Task: estimate the r2SCAN result for silicon(IV) oxide [P2_12_12_1] (under biaxial strain of +2% in the (010) plane).
Answer: harmonic average of the effective mass of holes over crystal directions 1.750 m0

Q: What does SCAN give for C4H8N2O3 [P2_1]?
A: The harmonic average of the effective mass of holes over crystal directions is 2.338 m0.

Task: estimate the GLLB-SC result for ZnGaF5 [Immm].
Answer: harmonic average of the effective mass of holes over crystal directions 3.754 m0

Task: estimate the LAK result for ordered AlAs0.75Sb0.25 [R3m] (under uniaxial strain of +1% in the [0001] direction).
Answer: harmonic average of the effective mass of holes over crystal directions 0.280 m0, strain energy per atom 1.023 meV atom⁻¹ and axial stress under uniaxial loading (tensile positive) 1.300 GPa